DFT results

Be2SSe [P-4m2], -1.6% uniaxial strain along [110] / DFT-r2SCAN / energy relative to the unstrained structure 1.488 meV per atom / axial stress under uniaxial loading (tensile positive) -1.808 GPa
InAl3P2Sb2 [R3m, No. 160], +1.5% biaxial strain in the (0001) plane, other dimensions held / PBEsol+D3(BJ)+SOC / energy relative to the unstrained structure 5.482 meV per atom / average of the two in-plane principal stresses (tension taken as positive) 2.255 GPa
Nb4C2SeSTe2 [Cm, No. 8], +1% biaxial strain in the (100) plane / HSE06+D3(BJ) / energy relative to the unstrained structure 3.246 meV per atom / average of the two in-plane principal stresses (tension taken as positive) 3.093 GPa
RbKAuAs [P21/m], -0.75% biaxial strain in the (010) plane / MACE-MPA-0 (machine-learned potential) / energy relative to the unstrained structure 0.477 meV per atom / average of the two in-plane principal stresses (tension taken as positive) -0.320 GPa
AgCu8 [I4/mmm], +2.4% biaxial strain in the (001) plane, other dimensions held / HSEsol / energy relative to the unstrained structure 12.39 meV per atom / average of the two in-plane principal stresses (tension taken as positive) 6.234 GPa
ZrTiTe4 [P2/m], -1% uniaxial strain along [001] / HSE06+D3(BJ) / energy relative to the unstrained structure 0.770 meV per atom / axial stress under uniaxial loading (tensile positive) -0.932 GPa
K2GeBr4 [C2/m, No. 12], +0.5% biaxial strain in the (001) plane / DFT-r2SCAN / energy relative to the unstrained structure 0.144 meV per atom / average of the two in-plane principal stresses (tension taken as positive) 0.145 GPa
Ti2Pd2GeSi [R3m, No. 160], +1.2% biaxial strain in the (0001) plane / DFT-r2SCAN / energy relative to the unstrained structure 4.314 meV per atom / average of the two in-plane principal stresses (tension taken as positive) 3.348 GPa
alpha-vanadium pentoxide, +4.5% uniaxial strain along [010], other dimensions held / MACE-MPA-0 (machine-learned potential) (remark: doubtful: it relaxed to a cell whose proportions differ from the given one's by over 8%) / energy relative to the unstrained structure 12.59 meV per atom / axial stress under uniaxial loading (tensile positive) 6.191 GPa
strontium thioaluminate (SrAl2S4) [I422, No. 97], +1.6% biaxial strain in the (110) plane / DFT-PBEsol / energy relative to the unstrained structure 3.428 meV per atom / average of the two in-plane principal stresses (tension taken as positive) 1.476 GPa
SrPdAg4 [P-6m2, No. 187], -2% biaxial strain in the (10-10) plane / PET-OMAD-S (machine-learned potential) / energy relative to the unstrained structure 7.727 meV per atom / average of the two in-plane principal stresses (tension taken as positive) -3.156 GPa
HfZr2TiO8 [I-42m, No. 121], +2% biaxial strain in the (001) plane, other dimensions held / SevenNet-l3i5 (machine-learned potential) / energy relative to the unstrained structure 14.41 meV per atom / average of the two in-plane principal stresses (tension taken as positive) 9.875 GPa